Computed values

r²SCAN+rVV10 run on α-cristobalite SiO2(101) with a single-silanol density of 4.9 nm⁻², band of the Hf-Cl stretch of Cl bonded to Hf (one mode per cell) at the reacting site after the step Hf-O-H* + HfCl4 → Hf-O-HfCl3* + HCl (earlier: HfCl4 binds at O-H and loses Cl as HCl, then H2O replaces the grafted group's Cl with OH, releasing HCl (three times)), supercell cross-section 1.6 nm² (remark: the product may have lower forms; less sure, as it couples to atoms that were held) finished: share of the named motion in the band = 75 %